First-principles data

crystal & symmetry & case & method & remark & result & measured \\
\hline
SrPt$_{2}$ & Fd-3m, #227 & - & PBE & - & density of states within about 0.4 eV of the Fermi energy 0.573 states/eV per atom & - \\
TaNb$_{2}$C$_{3}$ & P2/m, #10 & - & PBEsol & - & density of states within about 0.4 eV of the Fermi energy 0.341 states/eV per atom & - \\
Re$_{2}$Ru$_{3}$Pd$_{3}$ & P-1, #2 & substitutional iron on the ruthenium site (Fe$_{\mathrm{Ru}}$) (next to 5 Pd, 3 Re and 4 Ru), substitution level 1/12 & PBE & - & density of states within about 0.4 eV of the Fermi energy 1.085 states/eV per atom; spin polarization ratio near the Fermi energy -0.72 %; M$_{tot}$ per cell 2.204 μ_B; largest on-site spin moment 2.523 μ_B & - \\
Mn3Sn & P63/mmc & Ga substituting for Sn, 1 in 6 & PBEsol & doubtful & density of states within about 0.4 eV of the Fermi energy 1.146 states/eV per atom; spin polarization ratio near the Fermi energy 30.94 % & - \\
pyrite-type CuSe$_{2}$ & - & - & PBE & - & density of states within about 0.4 eV of the Fermi energy 0.558 states/eV per atom & - \\
NbSe$_{2}$ & - & freestanding sheet & GFN1-xTB (tight binding) & - & density of states within about 0.4 eV of the Fermi energy 1.102 states/eV per atom & - \\
HfMoSi$_{2}$C$_{4}$ & P3m1, #156 & neutral silicon vacancy (V$_{\mathrm{Si}}$) (site 1 of 2), 32 atoms per supercell & LDA & - & density of states within about 0.4 eV of the Fermi energy 0.374 states/eV per atom & - \\
Pt6ZnSn & P4/mmm & Al substituting for Zn, 1 in 4 & PBE & - & density of states within about 0.4 eV of the Fermi energy 0.610 states/eV per atom & - \\
HfNb$_{3}$Al$_{2}$C$_{2}$ & P3m1, #156 & neutral aluminum vacancy (V$_{\mathrm{Al}}$) (next to 6 Al and 6 Nb), 32 atoms per supercell & rev-vdW-DF2 & - & density of states within about 0.4 eV of the Fermi energy 0.398 states/eV per atom & - \\
PbSiSe3 & R3m & Ga substituting for Pb, 25% Ga & LDA & - & density of states within about 0.4 eV of the Fermi energy 0.151 states/eV per atom & - \\
RuIr$_{2}$VO$_{8}$ & Cmm2, #35 & - & PBE & - & density of states within about 0.4 eV of the Fermi energy 0.541 states/eV per atom; spin polarization ratio near the Fermi energy 15.95 %; largest on-site spin moment 0.582 μ_B & - \\
Hf$_{2}$ZrW$_{3}$N$_{6}$ & P3, #143 & - & LDA & - & density of states within about 0.4 eV of the Fermi energy 0.161 states/eV per atom & - \\
fcc Ag & - & - & PBE & - & density of states within about 0.4 eV of the Fermi energy 0.290 states/eV per atom; modulus of rigidity (Hill average) 27.97 GPa; Hill-averaged Young's modulus 76.14 GPa; second-order elastic constant C$_{11}$ 111.6 GPa; second-order elastic constant C$_{12}$ 81.17 GPa; second-order elastic constant C$_{44}$ 42.02 GPa & shear modulus 27 GPa (isotropic), Young's modulus 82.7 GPa (isotropic), C11 124 GPa (single crystal, 300 K), C12 89.4 GPa (single crystal), C44 46 GPa (cubic, single crystal, 298 K) \\
Zr3CN2 & P-1 & B substituting for C, 1 in 4 & PBE & - & density of states within about 0.4 eV of the Fermi energy 0.279 states/eV per atom & - \\
Au$_{2}$In$_{2}$SnSb & Pmm2, #25 & - & LAK & - & density of states within about 0.4 eV of the Fermi energy 0.340 states/eV per atom & - \\
Li$_{3}$Ga$_{2}$ & R-3m, #166 & substitutional tin on the gallium site (Sn$_{\mathrm{Ga}}$), substitution level 1/14 & PBEsol & - & density of states within about 0.4 eV of the Fermi energy 0.173 states/eV per atom & - \\
MoVS$_{4}$ & P-6m2, #187 & - & MS2 & - & density of states within about 0.4 eV of the Fermi energy 0.171 states/eV per atom; spin polarization ratio near the Fermi energy -33.74 %; largest on-site spin moment 0.856 μ_B & - \\
C15 LaIr$_{2}$ & - & - & WC & doubtful: the average over energy may be far from the value at the Fermi level itself, and can even change the other way & density of states within about 0.4 eV of the Fermi energy 0.716 states/eV per atom & - \\
B20 NiSi & - & substitutional indium on the silicon site (In$_{\mathrm{Si}}$), 25% In substitution & r2SCAN & - & density of states within about 0.4 eV of the Fermi energy 0.334 states/eV per atom & - \\
hexagonal Ta5Si3 & P63/mcm & Mo substituting for Ta (8-fold site), 1 in 20 & RPBE & - & density of states within about 0.4 eV of the Fermi energy 0.610 states/eV per atom & - \\
Pt$_{3}$Hg & Pm-3m, #221 & substitutional gold on the mercury site (Au$_{\mathrm{Hg}}$), substitution level 1/8 & r2SCAN & - & density of states within about 0.4 eV of the Fermi energy 0.851 states/eV per atom & - \\
Co$_{2}$NiSi$_{6}$ & P-3m1, #164 & - & LDA & - & density of states within about 0.4 eV of the Fermi energy 0.223 states/eV per atom & - \\
PdIr3Si4 & Pm & - & PBE & - & density of states within about 0.4 eV of the Fermi energy 0.235 states/eV per atom & - \\
CrHf$_{2}$CN$_{2}$ & P3m1, #156 & - & PBEsol & - & density of states within about 0.4 eV of the Fermi energy 0.246 states/eV per atom; spin polarization ratio near the Fermi energy -8.74 %; largest on-site spin moment 1.780 μ_B & - \\
AlB4N4P & R3m & - & PBEsol & - & density of states within about 0.4 eV of the Fermi energy 0.037 states/eV per atom & - \\
PdTeSe & P3m1, #156 & - & LDA & - & density of states within about 0.4 eV of the Fermi energy 0.409 states/eV per atom & - \\
CrCo2Si & Fm-3m & Nb substituting for Cr, 1 in 8 & PBEsol & - & density of states within about 0.4 eV of the Fermi energy 0.687 states/eV per atom; spin polarization ratio near the Fermi energy 61.89 %; M$_{tot}$ per cell 31 μ_B; largest on-site spin moment 1.986 μ_B & - \\
Nb$_{2}$CN & P4/mmm, #123 & - & PBE & doubtful & density of states within about 0.4 eV of the Fermi energy 0.459 states/eV per atom; ΔH$_{mix}$ relative to NbC (Fm-3m) and NbN (Fm-3m) -8.178 meV/atom & - \\
Sr$_{2}$NbPbO$_{6}$ & P4/mmm, #123 & - & PBE & - & density of states within about 0.4 eV of the Fermi energy 0.100 states/eV per atom & - \\
A15 Nb3Ga & Pm-3n & Al substituting for Ga, 1 in 8 & PBEsol & - & density of states within about 0.4 eV of the Fermi energy 1.254 states/eV per atom & - \\
WMoS4 & Cmmm & - & revPBE & - & density of states within about 0.4 eV of the Fermi energy 0.612 states/eV per atom & - \\
Ni4MnCu3 & I4/mmm & Pd substituting for Cu (next to 4 Cu and 8 Ni), 16.7% Pd & PBE & doubtful & density of states within about 0.4 eV of the Fermi energy 0.924 states/eV per atom; spin polarization ratio near the Fermi energy -28.63 % & - \\